DFT results

Q: What does optB88-vdW give for Hf2ZrSe5Te [Cm] (-1.5% biaxial strain in the (100) plane) (remark: doubtful)?
A: The N(E) within ~0.2 eV of EF is 0.080 states/eV per atom.

Task: estimate the WC result for Ga2PSb [R-3m].
Answer: N(E) within ~0.2 eV of EF 0.444 states/eV per atom and average Fermi velocity 9.168 10⁵ m/s

Q: What does PW91 give for Pd₂Ni₂SiGe₃ [Pm] (+3% biaxial strain in the (001) plane)?
A: The N(E) within ~0.2 eV of EF is 0.323 states/eV per atom, the strain energy is 12.28 meV atom⁻¹ and the mean in-plane stress (negative in compression) is 4.392 GPa.

Q: What does DFT (PBEsol) give for HfTaSi [Ima2] (on the lattice of HfWSi)?
A: The N(E) within ~0.2 eV of EF is 0.508 states/eV per atom, the Drude ħω_p (rms average over x, y and z) is 4.171 eV and the direction-averaged ρλ is 13.22 10⁻¹⁶ Ω m².

Task: estimate the DFT (PBE) result for AlB₂P₂As [P3m1] (+2% biaxial strain in the (10-10) plane).
Answer: N(E) within ~0.2 eV of EF 0.245 states/eV per atom

Task: estimate the rev-vdW-DF2 result for NbBiCl [P3m1].
Answer: N(E) within ~0.2 eV of EF 0.578 states/eV per atom and average Fermi velocity 4.203 10⁵ m/s

Task: estimate the DFT (PBEsol) result for AuMn [Pm-3m] (on the lattice of AuZn).
Answer: N(E) within ~0.2 eV of EF 0.648 states/eV per atom, average Fermi velocity 5.761 10⁵ m/s, spin polarization ratio near the Fermi energy -51.05 %, largest single-site spin moment (m_max) 3.751 μ_B, Drude ħω_p (rms average over x, y and z) 7.210 eV and direction-averaged ρλ 7.439 10⁻¹⁶ Ω m²
In experiments on unstrained AuMn (phase not stated), the ordered moment is 4.6 μB (for Mn, neutron diffraction).

Q: What does DFT (PBE) give for BeCo [Pm3̄m]?
A: The N(E) within ~0.2 eV of EF is 0.950 states/eV per atom, the average Fermi velocity is 3.465 10⁵ m/s, the spin polarization ratio near the Fermi energy is -53.97 % and the largest single-site spin moment (m_max) is 0.397 μ_B.

Task: estimate the DFT (r2SCAN) result for Au2Cu2InBi [I4mm].
Answer: N(E) within ~0.2 eV of EF 0.321 states/eV per atom

Task: estimate the DFT (PBE) result for CoFe [C2/m] (+4.5% uniaxial strain along [010]).
Answer: N(E) within ~0.2 eV of EF 0.892 states/eV per atom, spin polarization ratio near the Fermi energy -67.48 %, largest single-site spin moment (m_max) 2.621 μ_B, strain energy 16.04 meV atom⁻¹ and stress along the uniaxial loading direction (positive for tension) 10.18 GPa
In experiments on unstrained CoFe (Pm-3m), the ordered moment is 2.9 μB (for Fe, ordered alloy, neutron diffraction and magnetometer).

Q: What does DFT (PBE) give for Nd2FeO4 [I4/mmm] (remark: doubtful)?
A: The N(E) within ~0.2 eV of EF is 0.747 states/eV per atom and the spin polarization ratio near the Fermi energy is 46.06 %.

Task: estimate the DFT (r2SCAN) result for Ag₅CuSn₂ [Pmm2] (-1% biaxial strain in the (100) plane).
Answer: N(E) within ~0.2 eV of EF 0.276 states/eV per atom

Task: estimate the revPBE result for TaN [P63/mmc].
Answer: N(E) within ~0.2 eV of EF 0.259 states/eV per atom and average Fermi velocity 4.788 10⁵ m/s

Task: estimate the TPSS result for TiWSi₄ [Amm2] (-3.6% biaxial strain in the (001) plane, other dimensions held).
Answer: N(E) within ~0.2 eV of EF 0.519 states/eV per atom, strain energy 49.69 meV atom⁻¹ and mean in-plane stress (negative in compression) -17.10 GPa

Task: estimate the r2SCAN+D4 result for CuSiO3 [Pmn21] (at 1.5 GPa).
Answer: N(E) within ~0.2 eV of EF 0.293 states/eV per atom

Task: estimate the vdW-DF-C09 result for Mn₃CuAu₂Sn₂ [Amm2] (+1% uniaxial strain along [100]).
Answer: N(E) within ~0.2 eV of EF 0.714 states/eV per atom, spin polarization ratio near the Fermi energy -26.35 %, largest single-site spin moment (m_max) 3.186 μ_B, strain energy 0.896 meV atom⁻¹ and stress along the uniaxial loading direction (positive for tension) 1.102 GPa

Task: estimate the PBE+D3(BJ) result for TiReS₃Se [P3m1].
Answer: N(E) within ~0.2 eV of EF 0.655 states/eV per atom, spin polarization ratio near the Fermi energy 46.41 % and largest single-site spin moment (m_max) 0.343 μ_B

Task: estimate the DFT (r2SCAN) result for a two-dimensional crystal of NbWSe₄.
Answer: N(E) within ~0.2 eV of EF 0.513 states/eV per atom

Q: What does DFT (PBE) give for VTa₃Si₄ [Pmm2]?
A: The N(E) within ~0.2 eV of EF is 0.419 states/eV per atom.

Task: estimate the rSCAN result for HfTiSe4 [Cmmm] (at 6 GPa).
Answer: N(E) within ~0.2 eV of EF 0.115 states/eV per atom

Q: What does DFT (PBEsol) give for PtPdAuIn [Pmm2] (+1% biaxial strain in the (001) plane)?
A: The N(E) within ~0.2 eV of EF is 0.301 states/eV per atom and the average Fermi velocity is 8.019 10⁵ m/s.

Q: What does DFT (PBE) give for RuCo₃Si₄ [R3]?
A: The N(E) within ~0.2 eV of EF is 0.519 states/eV per atom, the spin polarization ratio near the Fermi energy is -56.48 % and the largest single-site spin moment (m_max) is 0.305 μ_B.

Q: What does r2SCAN+SOC give for IrO2 [P42/mnm] (-2% uniaxial strain along [110])?
A: The N(E) within ~0.2 eV of EF is 0.444 states/eV per atom, the strain energy is 6.464 meV atom⁻¹ and the stress along the uniaxial loading direction (positive for tension) is -9.882 GPa.

Q: What does WC give for Co₂FeIn [Fm3̄m] (on the lattice of Co2FeAl) (remark: doubtful)?
A: The N(E) within ~0.2 eV of EF is 0.334 states/eV per atom and the spin polarization ratio near the Fermi energy is 16.57 %.